Simulation summary

We ran r2SCAN-D4//ωB97X-D3(BJ) on the gas-phase dissociative electron attachment e⁻ + MnCp(CO)2(OH2) → MnCp(CO)(OH2)⁻ (as loosely held pieces) + CO (remark: not checked against measurements; the double hybrid and the other functionals disagree) and found that its thermochemical threshold energy at 0 K is 1.00 eV.
When a single Fe adatom on bare α-quartz SiO2(0001), closed by siloxane bridges is calculated with rev-vdW-DF2 (remark: the same calculation in r2SCAN+rVV10 missed its lab check on metal adatoms), the adsorption energy from the free atom (negative if bound) is -0.194 eV.
We ran optB86b-vdW on r2SCAN geometries on Ca diffusing by the vacancy mechanism in Ru (space group P6_3/mmc) (substituting for Ru, as a complex with a vacant Ru site) (remark: not checked against measurements) and found that its migration barrier (in all three dimensions) is 2.27 eV and its solute-vacancy binding energy (positive if they attract) is 0.84 eV.
When B trapped at a vacancy of Al in Ti2AlN (space group P63/mmc) is calculated with PBEsol on rescaled r2SCAN geometries (remark: not checked against measurements), the log10 of the vacancies per host atom needed to trap half of the B (100 °C) is -28.8, the log10 of the vacancies per host atom needed to trap half of the B (400 °C) is -16.8 and the log10 of the vacancies per host atom needed to trap half of the B (800 °C) is -11.3.
We ran DD-PBE0 on HSE06 geometries on Os on Ti's site in rutile TiO2 (space group P42/mnm) (charge +2, spin 1, about C2h symmetry, nucleus: Ti with 6 O at 1.84 to 2.09 Å, 3.05 Å from the atom with the most spin, mean of 2 alike) (remark: hardly checked against measurements for such a metal) and found that its isotropic ⁴⁷Ti hyperfine coupling a is -5.92 MHz and its axial ⁴⁷Ti hyperfine coupling b (A∥ = a + 2b) is -0.70 MHz.
When the short-circuited Cr/PbZr0.5Ti0.5O3/Cr heterostructure (tetragonal P4mm film, all layers (001)-oriented) (16 cation planes thick, ending in (Zr,Ti)O2 below and PbO above, ordered alloy, bcc Cr strained to fit the film, abrupt single-domain model, polarized toward the top interface, planes counted from the interface that the polarization points away from) is calculated with r2SCAN+rVV10 (remark: not checked against measurements), the out-of-plane polar cation-anion offset in cation plane 1 is 0.38 Å, the out-of-plane polar cation-anion offset in cation plane 2 is 0.47 Å, the out-of-plane polar cation-anion offset in cation plane 3 is 0.36 Å, the out-of-plane polar cation-anion offset in cation plane 4 is 0.48 Å, the out-of-plane polar cation-anion offset in cation plane 5 is 0.36 Å and the out-of-plane polar cation-anion offset in cation plane 6 is 0.48 Å.
When the recoil ejection of CuO from the surface of initially bare Cu(111), then modified (added O: 1.5 per nm²) (kick along the outward normal to the group CuO as a whole with ligands that it shared with its neighbours, which has 9 Cu-Cu and 2 O-Cu bonds to the surface and whose Cu lies 1.09 Å below the highest atom, 0.66 nm² cell at 0 K, one trajectory after a recoil of 7.744 eV) is calculated with r2SCAN molecular dynamics, the force pulling the CuO back (at 13.43 fs) is 2.87 eV/Å, the force pulling the CuO back (at 26.17 fs) is 3.12 eV/Å, the force pulling the CuO back (at 41.91 fs) is 3.44 eV/Å, the force pulling the CuO back (at 61.77 fs) is -0.08 eV/Å, the force pulling the CuO back (at 81.8 fs) is 1.06 eV/Å and the force pulling the CuO back (at 100.89 fs) is 2.66 eV/Å.
We ran DFT-LDA on polar Pca2₁ Hf0.5Zr0.5O2 with cation-site fractions of 9.38% Sc and 9.38% P (unstressed, one Hf13Zr13Sc3P3O64 special quasi-random structure, single-domain, long axis labelled 1, positive 3 along the polarization relative to the fluorite parent phase) (remark: not checked against measurements) and found that its piezoelectric constant e33 is -0.44 C/m², its piezoelectric constant e31 is -0.72 C/m², its piezoelectric constant e32 is -1.12 C/m², its piezoelectric constant e15 is 0.00 C/m² and its piezoelectric constant e24 is 0.80 C/m².
We ran r2SCAN+rVV10 on the ligand transfer O* + TaF5 → O-TaF4* + F*, which hands F to a top Mg atom (originally bonded to 5 O) on pristine MgO(100) surface (1.41 nm² supercell) (remark: not checked against measurements; a halogen has also taken the site of a surface O) and found that its reaction energy (from the separated reactants to the product, at the best site found) is -4.02 eV.
We ran HSE06//r2SCAN+rVV10 on AlN(0001), with three F for every four top Al atoms, after adsorbing 4.0 HF per nm² (1.00 nm² cell) (remark: a rebuilt layer, which a real surface needn't reach; the polar slab has an unscreened field) and found that its shift of the vacuum level from the unmodified surface (against the potential deep in the slab) is 0.57 eV.
When a 5-atom Au cluster on bare RuAl(110) (lowest flat-lying form) is calculated with DFT (PBEsol), the shortest Au-Au distance within the cluster is 2.77 Å, the shortest distance to a surface Al atom is 2.53 Å, the net Bader charge on the cluster is -2.30 e, the net Hirshfeld spin moment on the cluster is 0.0 μB and the adhesion energy against the free cluster frozen in this shape (positive if bound) is 10.85 eV.
When one impact of a neutral 25 eV H atom on a-Si3N4 with F and NH after structural rearrangement (perpendicular incidence, target point 0.1 Å from the highest Si, line 0.69 Å from F lying 0.6 Å above the top and 0.10 Å from Si lying 0.8 Å below the top, substrate at 0 K, depth zero at the host's highest atom and negative above it) is calculated with r2SCAN molecular dynamics (remark: one trajectory, not a mean; a learned potential made the glass), the depth of the projectile (at 6.1 fs) is 0.18 Å, the depth of the projectile (at 7.1 fs) is 0.39 Å, the depth of the projectile (at 9.1 fs) is 0.60 Å, the depth of the projectile (at 11.8 fs) is 0.57 Å, the depth of the projectile (at 14.9 fs) is -0.74 Å and the depth of the projectile (at 16.9 fs) is -1.66 Å.
We ran r2SCAN ΔSCF on r2SCAN+rVV10 geometries on a surface In atom (bonded to 4 O, and to Cl of the adsorbate; 1.6 Å below the adsorbate-free surface's top heavy atom) beside reacted HfCl4 (split into Cl3Hf (on In and O) and Cl (on In)) on hydroxylated bixbyite In2O3(111), with 3.4 bridging OH per nm² (coverage 0.56 per nm²) (remark: its lab check passed, but had no case like this; its calibration, in a metal, may not carry over; other products may be lower) and found that its core-level In 3d5/2 binding energy (from the vacuum level of the adsorbate-free surface, calibrated to one measured line) is 448.79 eV.
We ran PBEsol on HSE06 geometries on Mo_Zn in wurtzite ZnO (space group P6_3mc) (charge +3, spin 1/2, about Cs symmetry, nucleus: O with 4 Zn at 1.94 to 1.98 Å, 4.02 Å from the atom with the most spin, mean of 2 alike) (remark: the sign means little, as η is near 1) and found that its quadrupole coupling eQVzz/h of ¹⁷O is -0.33 MHz.
When an O atom (bonded to 2 Ga and 1 Zn; 2.66 Å from the defect) at interstitial H (charge -1; as a hydroxyl; nearest metals Ga at 2.4 Å, Ga at 2.6 Å, Ga at 2.8 Å, Ga at 2.9 Å and Ga at 3.1 Å) in amorphous Ga-Zn-O with Ga:Zn = 2:1 is calculated with r2SCAN meta-GGA (remark: such values missed their lab check; a learned potential made the glass; metals trap two of the electrons), the quadrupole coupling C_Q of ¹⁷O is 5.56 MHz and the field-gradient asymmetry η is 0.83.
When Al on Ga's site near the interface of amorphous Al2O3 on β-Ga2O3(-201) (7.0 Å into the β-Ga2O3 from interface 1) is calculated with HISS (remark: one site in one model; shallow levels aren't counted), the stable charge across the gap of β-Ga2O3 is 0.00 e.
When the gas-phase silylation Ti(CH3)2Cp2 + SiH4 → Ti(SiH3)(CH3)2Cp + CpH is calculated with PW6B95-D3(BJ)//ωB97X-D3(BJ) (remark: not checked against measurements), the reaction enthalpy at 298 K is 178.2 kJ/mol.
When the reaction Hf-O + H2S → Hf-SH + H-O of one molecule with one Hf-O bond in a-HfO2 (one scissile bond of 2.12 Å selected for a low-lying transition state, with 7 O around the target Hf and 3 Hf around the leaving O, whose other bonds are at 103° and 141° to it) is calculated with r2SCAN on r2SCAN+rVV10 geometries (remark: the same calculation in r2SCAN+rVV10 missed its lab check on reaction energies; a learned potential made the glass; other bonds change too; the search is unsure in glasses with a metal; the attacked bond doesn't fully break), the reaction energy (from the free gas and the empty glass, negative if favourable) is 1.09 eV.
We ran ωB97M-V/SMD//B3LYP-D4 on rupture of the silicon–carbon bond of the low-k organosilicate model compound Si(OH)F2-CH3 by the combined action of HF and H3O⁺ in an aqueous medium (with 3 extra water molecules treated explicitly, 1 mol L⁻¹ preassembled etchant, via an associative pathway) (remark: this method missed its lab check) and found that its gas-phase electronic part of the Gibbs energy barrier at 25 °C is 89.5 kJ/mol, its continuum solvation part of the Gibbs energy barrier at 25 °C is -5.9 kJ/mol, its zero-point part of the Gibbs energy barrier at 25 °C is 10.6 kJ/mol, its thermal enthalpy part of the Gibbs energy barrier at 25 °C is -1.4 kJ/mol and its entropic (-TΔS) part of the Gibbs energy barrier at 25 °C is 56.7 kJ/mol.
We ran DFT (PBEsol) on an ordered alloy with Mn on 1 of 8 Ga sites in GaAs (space group F-43m) (neutral Ga7MnAs8 cell of symmetry F-43m, in tension along [111], other stresses relaxed) and found that its true tensile stress (at 15% tensile strain) is 12.3 GPa, its true tensile stress (at 17.5% tensile strain) is 12.7 GPa, its true tensile stress (at 20% tensile strain) is 12.5 GPa and its true tensile stress (at 22.5% tensile strain) is 6.76 GPa.
When Cl on P's site in zinc-blende InP (space group F-43m) (neutral, Cl relaxed off the site, like an interstitial beside a vacancy) is calculated with HSE06 hybrid DFT (remark: rough, as an atom is too loosely held to be harmonic), the on-site force constant of Cl (softest direction) is 0.5 eV/Å², the on-site force constant of Cl (intermediate direction) is 3.1 eV/Å² and the on-site force constant of Cl (stiffest direction) is 7.0 eV/Å².
When the etch step (*C)2(*CH)CH + HF(g) → (*C)2(*CH)CF + H2(g) (HF replacing H) on diamond(100)-(2×1), with one H on each dimer atom (1.01 nm² cell) is calculated with transition-state theory on HSE06-D3(BJ)//r2SCAN+rVV10 (remark: r2SCAN+rVV10 missed its lab check on barriers), the log10 of the rate of crossing the barrier in s⁻¹ (from the gas at 1 Torr, per free site, 25 °C) is -62.2, the log10 of the rate of crossing the barrier in s⁻¹ (from the gas at 1 Torr, per free site, 250 °C) is -33.8, the log10 of the rate of crossing the barrier in s⁻¹ (from the gas at 1 Torr, per free site, 600 °C) is -18.5 and the log10 of the rate constant of crossing the barrier in s⁻¹ (from the adsorbed state, 25 °C) is -55.9.
When the band of the Si-Si stretch of SiH3 bonded to Si (mixed with the motion of the slab's own bonds; 2 modes per cell) at the reacting site after the step Si2H6(g) → SiH3* + SiH3* (at two neighbouring top atoms (bare Si and bare Si)) on Si(111) surface with all other sites capped by H (1.2 nm² surface cell) is calculated with rev-vdW-DF2 (remark: the product may have lower forms), the harmonic wavenumber (intensity-weighted mean) is 441 cm-1.
We ran optB86b-vdW on r2SCAN geometries on Hf_Ir in IrSi (space group Pnma) (chemical potentials bounded by the elemental phases or spontaneous vacancy formation, competing compounds not considered) (remark: not checked against measurements) and found that its solution energy (Ir-rich, Hf from bulk Hf) is 0.20 eV and its solution energy (Si-rich, Hf from bulk Hf) is -1.09 eV.